Simulation summary

According to rev-vdW-DF2, CH$_3$ on Cl/Ru(0001) at an Cl precoverage of 5.9 atoms/nm² (1.02 nm² cell) has a q$_{ads}$ (Bader) of -0.20 e, a ΔWF on adsorption of 0.06 eV and a highest unscaled harmonic adsorbate frequency ω$_{max}$ of 3020 1/cm.
At the rev-vdW-DF2 level, (CH3)2NNH2* on Cl-precovered Ir(111), 7.8 Cl nm⁻² (1.03 nm² cell) (remark: the search may have missed a lower arrangement of the layer) shows a q$_{ads}$ (Bader) of 0.40 e, a ΔWF on adsorption of -0.84 eV and a highest unscaled harmonic adsorbate frequency ω$_{max}$ of 3213 1/cm.
According to rev-vdW-DF2, Al(CH3)3 adsorbed on Rh(211) precovered with 1.7 acac per nm² (1.78 nm² cell, acac: acetylacetonate) (remark: an adsorbed state may be short-lived; it may split as it lands) has a q$_{ads}$ (Bader) of 0.77 e, a ΔWF on adsorption of -0.14 eV and a highest unscaled harmonic adsorbate frequency ω$_{max}$ of 3048 1/cm.
At the rev-vdW-DF2 level, CH3N(CH3)CH2CH adsorbed on Co/Si-terminated CoSi2(110) shows a q$_{ads}$ (Bader) of -1.13 e, a ΔΦ (after minus before adsorption) at one adsorbate per 1.21 nm² of -0.92 eV and a highest unscaled harmonic adsorbate frequency ω$_{max}$ of 3038 1/cm.
According to rev-vdW-DF2, CHC adsorbed on Al/Ru-terminated RuAl(110) has a q$_{ads}$ (Bader) of -1.44 e, a ΔΦ (after minus before adsorption) at one adsorbate per 1.01 nm² of -0.06 eV and a highest unscaled harmonic adsorbate frequency ω$_{max}$ of 3037 1/cm.
At the rev-vdW-DF2 level, Al(acac) adsorbed on Pt(111) (acac: acetylacetonate) shows a q$_{ads}$ (Bader) of 1.41 e, a ΔΦ (after minus before adsorption) at one adsorbate per 1.29 nm² of -1.34 eV and a highest unscaled harmonic adsorbate frequency ω$_{max}$ of 3122 1/cm.
At the rev-vdW-DF2 level, CH3OH adsorbed on Mo(110) precovered with 10.7 O per nm² (1.12 nm² cell) (remark: the layer has a lower arrangement that the search missed) shows a q$_{ads}$ (Bader) of 0.08 e, a ΔWF on adsorption of -0.93 eV and a highest unscaled harmonic adsorbate frequency ω$_{max}$ of 3486 1/cm.
According to rev-vdW-DF2, SiCl$_4$ on Si-terminated NiSi$_2$(111) with 1.7 preadsorbed PF$_3$ per nm² (1.15 nm² cell) has a q$_{ads}$ (Bader) of -0.05 e, a ΔWF on adsorption of 0.01 eV and a highest unscaled harmonic adsorbate frequency ω$_{max}$ of 590 1/cm.